Computed values

| Crystal | Symmetry | Case | Functional | Result |
|---|---|---|---|---|
| trigonal Bi3GaSe6 | P3m1 | - | r2SCAN+rVV10 | calculated bandgap energy 0.37 eV |
| Sr4CoPd3 | Amm2 | (001) surface | DFT-r2SCAN | γ_surf 0.42 J/m2 |
| Au6AlP3 | C2 | no spin | r2SCAN+rVV10 | E_form -0.13 eV per atom |
| orthorhombic Fe3Pd5 | Cmmm | - | DFT-r2SCAN | volumetric mass density 10.30 g/cm³; E_hull (compound itself excluded from the hull) 17 meV per atom; cohesive energy Ec 4.44 eV per atom; DOS at EF 0.61 per eV per atom |
| alluaudite Na2MnFe2(PO4)3 | - | - | r2SCAN+U | bulk modulus K 114 GPa |
| Cd33Br64 | R-3 | - | r2SCAN+rVV10 | calculated bandgap energy 0.31 eV |
| monoclinic Na2CuCoF7 | C2/c | - | r2SCAN+U | bulk modulus K 64 GPa |
| rhombohedral Al2(CN2)3 | R-3c | - | DFT-r2SCAN | volume per atom 10.6 Å³ per atom |